When PdO₂ (#58) is calculated with rev-vdW-DF2, the heat of formation is -0.49 eV/atom.
We ran r2SCAN+U on Cu2MgTi2Ta2O12 (Pnnn) and found that its heat of formation is -2.71 eV/atom.